Simulation summary

According to r²SCAN, Sr2TiReO6 (space group Fm-3m) has a net magnetic moment μ of 0.0 μB per atom. At the HSE06+D3 level, Mo2(OH)Cl5 (space group Pm) shows an atomic volume of 21 Å^3/atom. According to r²SCAN, LiSiB (space group P6_3mc) has a ρ_calc of 2.45 g/cc, an E_hull (compound itself excluded from the hull) of 109 meV/atom and a cohesive energy E_c of 4.25 eV atom⁻¹. At the optB86b-vdW level, P2O2I5Cl (space group P1) shows an atomic volume of 34 Å^3/atom.